{"formula": "CuNa2As", "sg": "Cmcm", "xc": "PBEsol", "bulk modulus [GPa]": 33}
{"formula": "(001) Ga2InPd8 surface", "sg": "Immm", "case": "thickness t = 18.2 Å", "xc": "HSEsol", "calculated energy band gap [eV]": 0.00}